MoO2Cl2 adsorbed on TiN(111) with O occupying all sites of the next N layer, coverage 1.08 × 10¹⁴ cm⁻², molecular state | rev-vdW-DF2 (remark: an idealized termination; a bond of the surface opens) | shortest bond length between an O atom of the adsorbate and an Ti atom of the surface: 1.87 angstrom
iPrOH adsorbed on bare Ti(0001), coverage 0.84 × 10¹⁴ cm⁻², molecular state | rev-vdW-DF2 (remark: the program warned about an electronic state; at best metastable, as a reacted form is lower in r2SCAN+rVV10) | shortest bond length between an O atom of the adsorbate and an Ti atom of the surface: 2.29 angstrom
acetylacetone (enol) adsorbed on bare rutile TiO2(110), coverage 0.87 × 10¹⁴ cm⁻², molecular state | r²SCAN+rVV10 (remark: at best metastable, as a reacted form is lower in r2SCAN+rVV10) | shortest bond length between an O atom of the adsorbate and an Ti atom of the surface: 2.16 angstrom | largest change in O-H bond length on adsorption: -0.026 angstrom | largest change in C-O bond length on adsorption: 0.024 angstrom | maximum adsorption-induced C–C bond length change: -0.015 angstrom
acetylacetone (enol) adsorbed on bare C54-TiSi2(001), coverage 0.64 × 10¹⁴ cm⁻², molecular state | optB88-vdW (remark: the thin slab distorts; the surface is metastable, as it has a lower form) | shortest bond length between an O atom of the adsorbate and an Ti atom of the surface: 1.88 angstrom
H2O adsorbate on a clean TiC(100) substrate, coverage 0.82 × 10¹⁴ cm⁻², molecular state | rev-vdW-DF2 | shortest bond length between an O atom of the adsorbate and an Ti atom of the surface: 2.31 angstrom